DFT results

ordered Sc$_{0.5}$Al$_{0.5}$N (space group P4mm) by PBEsol -> formation enthalpy -1.6 eV atom⁻¹
Cd2AsI (space group I-42d) by HSE06 -> formation enthalpy -0.4 eV atom⁻¹
In$_{4}$AlAsBi$_{4}$ (space group R3m) by PBEsol -> formation enthalpy 0.0 eV atom⁻¹
La$_{2}$LuNi$_{2}$ (space group Cmmm) by PBEsol -> formation enthalpy -0.2 eV atom⁻¹